First-principles data

* F3LiMn (space group P6_322): LDA (remark: not the ground state) largest single-site spin moment (m_max) 4.453 Bohr magnetons